Calculated properties

## Lu₃TaO₇ (No. 1)
DFT (r2SCAN) results
V/N: 12.5 Å³/atom

## KCa₅Sb₃ (No. 129)
r²SCAN+rVV10 results
V/N: 33.2 Å³/atom